Simulation summary

Compound	Space group	Case	Theory	Work function [eV]
MgYPd	P-62m	(10-10) surface, 12.8 Å film	r²SCAN+D3(BJ)-ATM	3.09